First-principles data

We ran DFT-r2SCAN on Mn4Te3Se (I-42m) and found that its net spin moment is 0.0 μB/atom.

We ran DFT-r2SCAN on CsYZnTe3 (Cmcm) and found that its net spin moment is 0.0 μB/atom.

When CaPtPb (P-62m) is calculated with DFT-r2SCAN, the net spin moment is 0.0 μB/atom.

We ran DFT-PBE on ScBH (R-3m) and found that its net spin moment is 0.0 μB/atom.